DFT results

Q: What does r2SCAN+rVV10 give for La4ReBr5 (C2/m)?
A: The ħω_p is 1.01 eV, the rms electron group velocity at E_F is 1.68 ×10⁵ m/s, the product of resistivity and mean free path is 91.5 ×10⁻¹⁶ Ω m², the ħω_p,min is 0.29 eV, the maximum Drude plasma frequency is 1.68 eV and the resistivity–mean free path product along the best axis is 34.8 ×10⁻¹⁶ Ω m².

Q: What does r2SCAN+rVV10 shifted to the HSE06 gap give for FrCdCl3 (Pm-3m)?
A: The photon energy at which the direct absorption coefficient reaches 10 μm⁻¹ is 5.82 eV, the direct absorption coefficient at 589 nm is 0.00 per μm and the ideal solar cell efficiency for a 0.5 μm thick absorber with direct absorption only is 0.5 %.

Task: estimate the r²SCAN result for Y2Al3 (Immm).
Answer: atomic volume 23 Å³/atom

Q: What does r²SCAN give for V6MoFe5 (Immm)?
A: The local magnetic moment on Mo is 0.58 μ_B.